{"formula": "gas-phase oxidative addition IrCp(CO) + GeH4 → IrH(GeH3)Cp(CO)", "xc": "ωB97X-D3(BJ)", "Hirshfeld partial charge on Ir in the reaction product [e]": 0.05}